Computed values

Calculations on Hf3Pt4Zn2 (space group C2/m) with r²SCAN yield a mean atoms-in-molecules (AIM) basin volume for Hf of 12.9 Å^3, a mean atoms-in-molecules (AIM) basin volume for Pt of 22.3 Å^3 and a mean atoms-in-molecules (AIM) basin volume for Zn of 13.9 Å^3.
Calculations on hexagonal Ni₂SnSb (space group P6̄m2) with r²SCAN yield a cell volume per atom of 17.0 Å^3/atom.
With r²SCAN+SOC, we obtain for CaGeO3 wollastonite (space group P-1) a hole-band spin splitting of 0.00 meV, a VB spin-splitting coefficient α of 0.00 eV Å, a magnitude of the conduction-band spin splitting of 0.00 meV and a linear spin-splitting coefficient of the conduction band of 0.00 eV Å.
With r²SCAN, we obtain for hexagonal Y₂Fe₆Co₆P₇ (space group P6̄) a ρλ product along the least favorable axis of 117 ×10⁻¹⁶ Ω m² and a degree of spin polarization of the current of 16 %.
With r²SCAN+rVV10 shifted to the HSE06 gap, we obtain for rhombohedral KNa₂ScBr₆ (space group R3) a direct optical absorption onset E_onset at 1 μm⁻¹ of 4.83 eV, a computed E_onset − Eg of 0.00 eV, a direct optical absorption onset E_onset at 10 μm⁻¹ of 4.85 eV, a direct optical absorption coefficient α at λ = 589 nm of 0.00 per μm and an ideal solar cell efficiency η (thickness L = 0.5 μm, direct absorption) of 0.0 %.
With r²SCAN, we obtain for tetragonal SmCuSb₂ (space group P4/nmm) a shear modulus μ of 31.9 GPa, a Young's modulus of 83.8 GPa, a negative ratio of transverse to axial strain of 0.31, a mass density of 8.08 g/cc, a bulk modulus of 73.7 GPa and a universal anisotropy factor AU of 0.67.
With r²SCAN, we obtain for monoclinic Al₂O₃ (space group C2/m) a computed band gap Eg of 4.89 eV. In experiments on Al2O3 (α, R-3c), the band gap is 8.8 eV (direct).
With r²SCAN, we obtain for cubic TiRhIrZn (space group F4̄3m) a mean atoms-in-molecules (AIM) charge on Ti of 1.59 e, a mean atoms-in-molecules (AIM) charge on Rh of -0.73 e, a mean atoms-in-molecules (AIM) charge on Ir of -1.27 e and a mean atoms-in-molecules (AIM) charge on Zn of 0.41 e.
With r²SCAN, we obtain for trigonal ScZrCS (space group P3̄m1) a mean atoms-in-molecules (AIM) charge on Sc of 1.74 e, a mean atoms-in-molecules (AIM) charge on Zr of 1.86 e, a mean atoms-in-molecules (AIM) charge on C of -2.21 e and a mean atoms-in-molecules (AIM) charge on S of -1.40 e.
With r²SCAN, we obtain for rhombohedral Ti₂FeIrSb₂ (space group R3m) a magnetic moment of 0.16 Bohr magnetons per atom.
With r²SCAN, we obtain for MgPdAgZn (space group F-43m) a plasma energy ħω_p of 8.65 eV, a r.m.s. Fermi speed of 12.1 ×10⁵ m/s and a figure of merit ρ0λ of 8.05 ×10⁻¹⁶ Ω m².
Calculations on trigonal BiPtAlO₆ (space group P3̄1c) with r²SCAN yield a threshold photon energy ħω_ib for interband absorption of 0.54 eV, a solar energy absorption of an opaque layer of 73 %, a daylight transmission at 10 nm thickness of 72 %, a spectral extent of optical hyperbolicity of 0.00 eV and an average interband dielectric loss factor ε″ over the 800–2500 nm band of 7.4.